titanium niobium oxide TiNbO₄ (space group Cmmm); PBE; E_form: -2.81 eV atom⁻¹
MgAgAs-type PbAuY(110) surface, 11.9 Å thick film; MACE-MPA-0 (machine-learned potential); specific surface energy: 0.85 J/m²
BiSbTe₃ (space group C2/m), I substituting for Te (ITe) (next to 3 Sb), substitution level 1/18; rev-vdW-DF2; theoretical energy of the lowest unoccupied state relative to the highest occupied state: 0.000 eV
intermetallic W₃Ni(111) surface (space group Pm3̄m), 8.9 Å thick film; PBEsol; theoretical Eg: 0.00 eV
wurtzite-derived zinc silicon nitride(010) surface, 15.8 Å thick film; PBE+D3(BJ); CBM depth below vacuum: 3.36 eV
LaNi2Si2, (100) film, about 8 Å thick (on the ordered crystal's own axes); PBEsol; lattice constant a: 4.076 angstrom; lattice parameter b: 9.552 angstrom; average nearest-neighbor distance ⟨dNN⟩: 2.402 angstrom; geometric thickness (center to center of the outermost atoms): 6.205 angstrom
lanthanum yttrium oxide La₄Y₂O₉ (space group P1̄); HSE06@PBE; theoretical largest Eg near the Fermi energy: 5.707 eV; theoretical energy of the lowest unoccupied state relative to the highest occupied state: 5.707 eV
Na₄SeO₅ (space group P1̄); PBE; E_form: -1.32 eV atom⁻¹
Ga₁₅Ge₂As₁₀Sb₃ (space group P1), well-separated dopants; PBE (remark: doubtful: it includes the strain energy of another functional's geometry); pairwise interaction energy ΔE_int (positive = repulsive): -0.001 eV
Si₂CGe (space group P3m1); PBE; lattice constant a: 3.487 angstrom; cell parameter along the c axis: 11.86 angstrom
intermetallic RhAl₃(111) surface (space group Pm3̄m), 4.4 Å thick film; PBEsol; density of states within about 0.2 eV of the Fermi energy: 0.362 states/eV per atom
KPt2S3 (space group R-3m), neutral K vacancy, 24-atom cell; r²SCAN; mean outward relaxation of the nearest neighbours around the defect: -0.005 angstrom; max. displacement of host atoms: 0.064 angstrom
tetragonal tungsten silicide(110) surface, 11.3 Å thick film; PBEsol; E_vac − EF: 4.39 eV; vs measured: WSi2 (I4/mmm): work function = 4.7 eV (approximate mid-value of reported values)
NbTa₂CN₂ (space group Amm2); LDA; lattice constant a: 2.889 angstrom; lattice parameter b: 9.110 angstrom; cell parameter along the c axis: 5.155 angstrom; ρ_calc: 12.11 g/cm³; average nearest-neighbor distance ⟨dNN⟩: 2.080 angstrom; minimum interatomic distance: 2.036 angstrom
trigonal tellurium(0001) surface (space group P3₁21), 9.9 Å thick film; HSE06; E_vac − EF: 4.42 eV; vs measured: Te (P3121): work function = 4.73 eV (thermal work function)
hafnium zirconium carbide HfZrC₂ (space group P4/mmm), (110) surface, 9.3 Å thick film; PBEsol; specific surface energy: 1.91 J/m²